{"formula": "MnFe2Co3", "sg": "P4/mmm", "case": "-1.2% biaxial strain in the (110) plane", "xc": "HSE", "calculated band gap [eV]": 0.00}
{"formula": "Fe4Ni5", "sg": "I4/mmm", "xc": "HSE", "remark": "doubtful: it relaxed to a cell whose proportions differ from the given one's by over 8%", "calculated band gap [eV]": 0.00}
{"formula": "OF2", "sg": "I41/amd", "xc": "evGW0@r²SCAN", "calculated band gap [eV]": 10.42}
{"formula": "Rb4SSe", "sg": "P4/mmm", "xc": "DD-RSH-CAM", "calculated band gap [eV]": 3.95}